Computed values

Mg2LaNi9 (R-3m), (0001) in-plane biaxial strain of +0.5% by optB88-vdW (remark: doubtful) → magnetic moment per atom 0.15 μB/atom